Simulation summary

| Compound | Symmetry | System | Functional | Density of states within about 0.2 eV of the Fermi energy [states/eV per atom] |
|---|---|---|---|---|
| NiSi2 | No. 140 | (1 0 0) surface plane, film 11.0 angstroms in thickness | PBE | 0.313 |
| Co2Al3 | No. 12 | (1 0 0) surface plane, film 11.1 angstroms in thickness | PBE | 0.586 |